At the HSE06 level, In₄AlAs₅ (I4̄) shows a heat of formation of -0.40 eV/atom.

At the r2SCAN+rVV10 level, a (101) slab of Y₂BeTe₄ (Pnma) shows a surface energy of 0.47 J m-2.

At the r2SCAN+U level, Ba₄La₈Zn₃FeO₂₀ (P4̄2m) shows a bulk modulus of 117 GPa.

According to r2SCAN+rVV10, RbKTi₄W₁₀Bi₂ (P4/nmm) (remark: the magnetic order is undecided) has a largest atom-resolved magnetic moment of 1.48 μ_B and an absolute DOS spin polarization at E_F of 9 %.